Calculations on a (100)-oriented surface of Ag2GaBS4 (space group I-4) (8.2 Å film) with DFT (PBEsol) yield an E_vac − E_CBM of 4.17 eV.

Calculations on an isolated sheet of Te2Se (space group R3m) (2 layers) with rVV10 (remark: doubtful) yield an E_vac − E_CBM of 5.57 eV.

With PBEsol+D3, we obtain for a (100)-cut slab of RbMgAgTe2 (about 9 Å thick, with S for the outermost Te) an E_vac − E_CBM of 2.88 eV.

Calculations on an isolated sheet of TiSn2Pt2Se10 with r2SCAN+D3(BJ)-ATM yield an E_vac − E_CBM of 5.43 eV.

With PBEsol+D3(BJ), we obtain for the (100) surface of BaMgS2 (space group Pnma) (14.3 Å film) an E_vac − E_CBM of 3.87 eV.

With SG4, we obtain for a (11-20)-oriented surface of Sr2CuO2Br (space group R-3m) (8.0 Å film) an E_vac − E_CBM of 1.56 eV.

Calculations on an isolated sheet of TiBr2 with r2SCAN meta-GGA yield an E_vac − E_CBM of 4.11 eV.

With rVV10, we obtain for an isolated sheet of Sn2ZrF8 (space group C2/m) (1 layer) an E_vac − E_CBM of 2.19 eV.

Calculations on a (11-20)-oriented surface of RbCaCl3 (space group R3c) (7.5 Å film) with r2SCAN meta-GGA yield an E_vac − E_CBM of 1.72 eV.

With TPSS, we obtain for the (100) surface of KBiO2 (space group C2/c) (12.8 Å film) an E_vac − E_CBM of 2.93 eV.

Calculations on a (10-10)-oriented surface of BaPdO3 (space group P63mc) (9.8 Å film) with r2SCAN meta-GGA yield an E_vac − E_CBM of 2.20 eV.

With r2SCAN meta-GGA, we obtain for a (010)-oriented surface of ZnSe (space group Pmmn) (18.4 Å film) an E_vac − E_CBM of 3.78 eV. In experiments on ZnSe (F-43m), the electron affinity is 4.09 eV (approximate value).

With HSE06 hybrid DFT, we obtain for the (10-10) surface of K2NaBi (space group P63/mmc) (4.9 Å film) an E_vac − E_CBM of 1.58 eV.

Calculations on the (11-20) surface of Ga2AlBAs4 (space group R3m) (3.9 Å film) with sX-LDA yield an E_vac − E_CBM of 3.92 eV.

With sX-LDA, we obtain for a (010)-oriented surface of Sc2Ga3AlN6 (space group Cmmm) (6.4 Å film) an E_vac − E_CBM of 3.56 eV.

With HISS, we obtain for the (010) surface of GdSi (space group Pnma) (3.8 Å film) an E_vac − E_CBM of 2.87 eV.

With DFT (PBEsol), we obtain for a (100)-oriented surface of stannite Cu2HgGeTe4 (12.3 Å film) an E_vac − E_CBM of 4.63 eV.

With DFT (PBEsol), we obtain for the (100) surface of AcOBr (space group P4/nmm) (6.4 Å film) an E_vac − E_CBM of 1.71 eV.

Calculations on an isolated sheet of AuCoF6 with DFT (PBEsol) yield an E_vac − E_CBM of 7.29 eV.

With HLE17, we obtain for the (100) surface of RbNaO (space group P4/nmm) (6.1 Å film) an E_vac − E_CBM of 1.46 eV.

With DFT (PBEsol), we obtain for the (010) surface of Ga2SSeTe (space group Cm) (5.8 Å film) an E_vac − E_CBM of 4.09 eV.

With DFT (PBEsol), we obtain for a (010)-oriented surface of Na5InO4 (space group Pmmn) (11.4 Å film) an E_vac − E_CBM of 2.23 eV.

With rVV10, we obtain for an isolated sheet of HfZrSSe3 (space group Cm) (3 layers) (remark: doubtful) an E_vac − E_CBM of 5.28 eV.

Calculations on a sheet of H3OBr (space group R3m) (3 layers) with r2SCAN+rVV10 (remark: doubtful) yield an E_vac − E_CBM of 3.19 eV.

With r2SCAN+rVV10, we obtain for a (110)-oriented surface of CdSbO2Cl (space group P21/m) (9.9 Å film) an E_vac − E_CBM of 3.56 eV.

Calculations on a (100)-oriented surface of KIO2F2 (space group Pca21) (12.4 Å film) with r2SCAN meta-GGA yield an E_vac − E_CBM of 2.01 eV.

Calculations on O-site F (site 2 of 2) in a sheet of MoO2Cl2 (1 in 8) with HSEsol yield an E_vac − E_CBM of 5.62 eV.

Calculations on the (110) surface of Fr4HfTe4 (space group I-42m) (21.9 Å film) with DFT (PBEsol) yield an E_vac − E_CBM of 1.97 eV.

With SG4, we obtain for a (11-20)-oriented surface of In2AlNAs2 (space group P3m1) (5.9 Å film) an E_vac − E_CBM of 4.36 eV.

Calculations on a (010)-oriented surface of CuInS2 (space group Pna21) (11.6 Å film) with r2SCAN meta-GGA yield an E_vac − E_CBM of 4.34 eV. As measured, CuInS2 (chalcopyrite, I-42d) has an electron affinity of 4.04 eV.

With HSE06 hybrid DFT, we obtain for a (11-20)-oriented surface of In2Ga2N3As (space group P3m1) (5.3 Å film) an E_vac − E_CBM of 4.39 eV.

With HSE12s, we obtain for a (010)-oriented surface of Ba2SiO4 (space group P21/m) (5.7 Å film) an E_vac − E_CBM of 1.01 eV.